We ran optB88-vdW on rev-vdW-DF2 geometries on an ordered monolayer of the alcohol C10H5F17O (R-OH → RO* + ½ H2, R = 1H,1H,2H,2H-perfluorodecyl) on bare Cu(100) (2.25 molecules per nm², 1 per cell) (remark: not checked against measurements; noisy by about 0.05 eV) and found that its surface work function prior to functionalisation is 4.83 eV.

We ran optB88-vdW on rev-vdW-DF2 geometries on an ordered monolayer of the carboxylic acid C13H23F3O2 (R-COOH → RCOO* + ½ H2, R = 12,12,12-trifluorododecyl) on bare Ni(111) (3.21 molecules per nm², 1 per cell) (remark: not checked against measurements; noisy by about 0.05 eV) and found that its surface work function prior to functionalisation is 5.38 eV.

When an ordered monolayer of the amine C6H7N (R-NH2 → RNH2*, R = phenyl) on bare Al(111) (4.84 molecules per nm², 2 per cell) is calculated with rev-vdW-DF2 (remark: not checked against measurements), the surface work function prior to functionalisation is 4.24 eV.

When an ordered monolayer of the carboxylic acid C8H8O2 (R-COOH → RCOO* + ½ H2, R = benzyl) on bare Ta(110) (5.21 molecules per nm², 2 per cell) is calculated with r²SCAN+rVV10 on rev-vdW-DF2 geometries (remark: not checked against measurements), the surface work function prior to functionalisation is 5.00 eV.

When an ordered monolayer of the thiol C7H8S (R-SH → RS* + ½ H2, R = benzyl) on bare Ir(111) (5.24 molecules per nm², 2 per cell) is calculated with optB88-vdW on rev-vdW-DF2 geometries (remark: not checked against measurements; noisy by about 0.05 eV), the surface work function prior to functionalisation is 5.77 eV.

When an ordered monolayer of the phosphonic acid C18H39O3P (R-PO(OH)2 → RPO3H* + ½ H2, R = octadecyl) on uncoated θ-TaN(0001) whose outermost layer is Ta (packing density 3.36 molecules/nm², 1 per supercell) is calculated with optB88-vdW on rev-vdW-DF2 geometries (remark: not checked against measurements; noisy by about 0.05 eV), the surface work function prior to functionalisation is 5.26 eV.

We ran optB88-vdW on rev-vdW-DF2 geometries on an ordered monolayer of the amine C4H11N (R-NH2 → RNH2*, R = butyl) on bare CoSi2(111), ending in a Si-Co-Si trilayer (packing density 4.1 molecules/nm², 2 per supercell) (remark: not checked against measurements; noisy by about 0.05 eV) and found that its surface work function prior to functionalisation is 5.32 eV.

We ran optB88-vdW on rev-vdW-DF2 geometries on an ordered monolayer of the phosphonic acid C18H39O3P (R-PO(OH)2 → RPO3* + H2, R = octadecyl) on bare Pt(111) (5 molecules per nm², 1 per cell) (remark: not checked against measurements; noisy by about 0.05 eV) and found that its surface work function prior to functionalisation is 5.99 eV.

When an ordered monolayer of the thiol C12H26S (R-SH → RS* + ½ H2, R = dodecyl) on bare Co(0001) substrate (packing density 3.81 molecules/nm², 1 per supercell) is calculated with optB88-vdW on rev-vdW-DF2 geometries (remark: not checked against measurements; noisy by about 0.05 eV), the surface work function prior to functionalisation is 5.23 eV.